{"compound": "gas-phase ion-pair dissociation e⁻ + IF4 → IF3⁺ + F⁻ + e⁻", "method": "CCSD(T)//ωB97X-D3(BJ)", "remark": "not checked against measurements", "reaction threshold energy from thermochemistry at 0 K [eV]": 9.58}
{"compound": "amorphous InGaZnO4 of low density (5.24 g/cm³)", "system": "O vacancy holding one H (charge 0; as H on metal; the missing O was bonded to 2 Ga and 2 Zn; nearest metals Ga at 1.7 Å, Zn at 2.5 Å, Ga at 2.9 Å, In at 3.3 Å and Zn at 3.5 Å)", "method": "LAK on r²SCAN geometries", "remark": "not checked against measurements; a learned potential made the glass; this form is never the stable one in HSE06", "root-mean-square width of the entire electron spin resonance spectrum arising from indium, gallium and hydrogen hyperfine interactions [mT]": 606.7, "overall ESR hyperfine broadening from In, Ga and H nuclei (standard deviation σ, single dominant nucleus excluded) [mT]": 7.7, "effective fraction of the ~170-atom cell over which the spin is delocalised (participation ratio)": 0.027}